Arᵢ in tetragonal zirconium dioxide was studied in r2SCAN meta-GGA, where its Bader charge on Ar for defect charge state q = +4 equals 0.01 e, its Bader charge on Ar for defect charge state q = +2 equals -0.01 e, its Bader charge on Ar for defect charge state q = 0 equals -0.05 e and its Bader charge on Ar for defect charge state q = -1 equals -0.13 e.